When the hexagonal MoSi2(10-11) surface (Si-terminated) containing one Hf-on-Mo point defect at a depth of 1.2 Å is calculated with rev-vdW-DF2, the shortest Hf–Mo distance is 3.24 Å.